1. AlN with dual cation substitution by Zn (4.17%) and V (2.08%) in the layered-hexagonal (h-BN-type) phase, layers held planar, stress-free, Al45Zn2VN48 SQS supercell, one configuration: r²SCAN+rVV10 effective coordination number of N 4.6, average bond length l_av of N 1.945 angstrom
2. wurtzite Al0.67Sc0.33N with Si on 8.33% of the cation sites and C on 8.33% of the anion sites, stress-free, one quasi-random Al28Sc16Si4C4N44 cell: r²SCAN+rVV10 effective coordination number of N 3.7, average bond length l_av of N 1.935 angstrom, effective coordination number of C 3.6, average bond length l_av of C 1.954 angstrom
3. Ga-doped wurtzite Al0.75Sc0.25N with Ga on 8.33% of cation sites, (0001) film, -2% biaxial strain, one Al32Sc12Ga4N48 SQS: r²SCAN+rVV10 effective coordination number of N 3.8, average bond length l_av of N 1.918 angstrom
4. layered hexagonal (held flat) GaN with Mg on 25% of the cation sites and Hf on 25% of the cation sites, stress-free, one quasi-random Ga24Mg12Hf12N48 cell: r²SCAN+rVV10 effective coordination number of N 4.2, average bond length l_av of N 2.055 angstrom
5. wurtzite AlN with Be on 25% of the cation sites and Hf on 25% of the cation sites, stress-free, one quasi-random Al24Be12Hf12N48 cell: r²SCAN+rVV10 effective coordination number of N 3.6, average bond length l_av of N 1.891 angstrom
6. wurtzite AlN with Mg on 25% of the cation sites and V on 12.5% of the cation sites, stress-free, one quasi-random Al30Mg12V6N48 cell: r²SCAN+rVV10 effective coordination number of N 3.7, average bond length l_av of N 1.903 angstrom
7. wurtzite GaN with Ca on 16.7% of the cation sites and Ti on 16.7% of the cation sites, (0001) film at +2% biaxial strain, one quasi-random Ga32Ca8Ti8N48 cell: r²SCAN+rVV10 effective coordination number of N 3.5, average bond length l_av of N 1.976 angstrom
8. Y-substituted Al0.67Sc0.33N in the rocksalt structure (Y cation-site fraction 16.7%), stress-free, Al24Sc16Y8N48 SQS supercell, one configuration: r²SCAN+rVV10 effective coordination number of N 5.4, average bond length l_av of N 2.152 angstrom
9. In-doped wurtzite Al0.83Sc0.17N with In on 8.33% of cation sites, stress-free, Al36Sc8In4N48 SQS supercell, one configuration: r²SCAN+rVV10 effective coordination number of N 3.8, average bond length l_av of N 1.932 angstrom
10. h-BN-like Ga0.75Sc0.25N with 8.33% La substitution on the cation sublattice, layers constrained to be planar, stress-free, Ga32Sc12La4N48 SQS supercell, one configuration: r²SCAN+rVV10 effective coordination number of N 3.8, average bond length l_av of N 2.031 angstrom
11. B-doped wurtzite Al0.67Sc0.33N with B on 16.7% of cation sites, (0001) film, +3% biaxial strain, one Al24Sc16B8N48 SQS: r²SCAN+rVV10 effective coordination number of N 2.7, average bond length l_av of N 1.775 angstrom
12. GaN with dual cation substitution by Zn (33.3%) and Nb (16.7%) in the layered-hexagonal (h-BN-type) phase, layers held planar, stress-free, Ga24Zn16Nb8N48 SQS supercell, one configuration: r²SCAN+rVV10 effective coordination number of N 3.8, average bond length l_av of N 1.989 angstrom
13. Lu-substituted Al0.75Sc0.25N in the rocksalt structure (Lu cation-site fraction 2.08%), stress-free, Al35Sc12LuN48 SQS supercell, one configuration: r²SCAN+rVV10 effective coordination number of N 5.8, average bond length l_av of N 2.083 angstrom
14. layered hexagonal (held flat) Al0.67Sc0.33N with Ga on 8.33% of the cation sites, clamped to the wurtzite phase's (0001) plane at -2% biaxial strain, one quasi-random Al28Sc16Ga4N48 cell: r²SCAN+rVV10 effective coordination number of N 3.2, average bond length l_av of N 1.855 angstrom
15. vacancy-compensated Ge-doped Al0.75Sc0.25N in the layered hexagonal phase, kept flat, with 12.5% Ge and 4.17% vacancies per cation site, stress-free, Al28Sc12Ge6N48 SQS supercell, one configuration: r²SCAN+rVV10 effective coordination number of N 4.1, average bond length l_av of N 1.975 angstrom
16. zinc and titanium co-doped AlN, rocksalt phase, at 12.5% and 12.5% of the cation sites, respectively, stress-free, Al36Zn6Ti6N48 SQS supercell, one configuration: r²SCAN+rVV10 effective coordination number of N 5.9, average bond length l_av of N 2.044 angstrom